DFT results

At the r2SCAN level, Pd6PtIn (space group C2/m) shows a shortest Pd–Pd bond length of 2.76 Å, a shortest Pd–Pt distance of 2.77 Å and a shortest Pd–In distance of 2.79 Å.